DFT results

RbKLiP (No. 186)
functional: HISS
remark: doubtful: it relaxed to a cell whose proportions differ from the given one's by over 8%
C13: 7.95 GPa
C33: 6.65 GPa
C44: 9.83 GPa
νH: 0.248
polycrystalline longitudinal sound velocity: 3.008 km/s
transverse elastic wave velocity in the polycrystal: 1.740 km/s

TlYTe2 (No. 160)
functional: vdW-DF3-opt1
C13: 25.32 GPa
C33: 65.66 GPa
C44: 21.73 GPa
νH: 0.278
polycrystalline longitudinal sound velocity: 2.986 km/s
transverse elastic wave velocity in the polycrystal: 1.657 km/s

CaMg7O8 (P3m1)
functional: r²SCAN
C13: 96.29 GPa
C33: 103.5 GPa
C44: 60.36 GPa
νH: 0.342
polycrystalline longitudinal sound velocity: 7.569 km/s
transverse elastic wave velocity in the polycrystal: 3.708 km/s

Y2S2Te (No. 164)
functional: PBEsol
C13: 48.99 GPa
C33: 96.15 GPa
C44: 39.75 GPa
νH: 0.333
polycrystalline longitudinal sound velocity: 4.564 km/s
transverse elastic wave velocity in the polycrystal: 2.285 km/s

Sc2PdAu (P4/mmm)
functional: HSE06
C13: 91.70 GPa
C33: 158.4 GPa
C44: 45.77 GPa
νH: 0.335
polycrystalline longitudinal sound velocity: 4.445 km/s
transverse elastic wave velocity in the polycrystal: 2.213 km/s

Mg2BeCdS4 (No. 160)
functional: PBEsol
C13: 44.45 GPa
C33: 127.3 GPa
C44: 15.29 GPa
νH: 0.361
polycrystalline longitudinal sound velocity: 5.494 km/s
transverse elastic wave velocity in the polycrystal: 2.559 km/s

TiGe3C4 (No. 156)
functional: PBEsol
C13: 75.87 GPa
C33: 382.4 GPa
C44: 61.39 GPa
νH: 0.266
polycrystalline longitudinal sound velocity: 7.608 km/s
transverse elastic wave velocity in the polycrystal: 4.297 km/s

Be3Cd5S8 (No. 160)
functional: PBEsol
C13: 49.65 GPa
C33: 149.5 GPa
C44: 19.69 GPa
νH: 0.350
polycrystalline longitudinal sound velocity: 4.752 km/s
transverse elastic wave velocity in the polycrystal: 2.283 km/s